First-principles data

Formula & Symmetry & Case & Functional & Debye temperature (elastic) [K] & measured \\
\hline
RuAgCu2 & P3m1 & - & GGA-PBEsol & 334.9 & - \\
trigonal SiGe & P-3m1 & under biaxial strain of +1% in the (0001) plane & GGA-PBEsol & 433.0 & - \\
Ga3AlSb4 & R3m & - & GGA-PBEsol & 261.6 & - \\
KAgCl2 & P4/mmm & - & GGA-PBEsol & 202.3 & - \\
tetragonal Co2RuTa & P4/mmm & - & GGA-PBEsol & 463.9 & - \\
ω-Ti & - & - & AM05 & 478.5 & Ti (phase not stated): Debye temperature 420 K (mostly from low-temperature calorimetry) \\
TaRu2Al & P4/mmm & - & r²SCAN & 459.1 & - \\
cubic PbSnNb6 & Pm-3 & - & PET-MAD-S 1.6 (machine-learned potential) & 305.7 & - \\
TaW2MoC4 & Pmm2 & - & GGA-PBEsol & 628.3 & - \\
hcp Cd & - & - & GGA-PBE & 104.8 & Debye temperature 209 K (low-temperature value) \\
rhombohedral ZnCdTe2 & R3m & - & GGA-PBEsol & 186.5 & - \\
Au & Fm-3m & - & BLYP & 81.06 & Debye temperature 165 K (low-temperature value) \\
trigonal Pt2RhIr & P3m1 & - & GGA-PBEsol & 323.8 & - \\
monoclinic Al2GaP2N & Cm & - & PET-OMat-S (machine-learned potential) & 542.6 & - \\